Computed values

a bilayer of PtSSe (S-Pt-Se from the bottom) on H-MoTe2 in AbA AcB stacking, sites lettered from the bottom, anions in capitals, strained to a common lattice by r2SCAN+rVV10 (remark: not checked against measurements) → total energy minus that of the AbA BaC stacking sequence 93.68 meV per unit cell, interlayer separation measured between the facing planes of atoms 3.927 Å, electrostatic potential of the top vacuum region relative to the bottom one 571.2 mV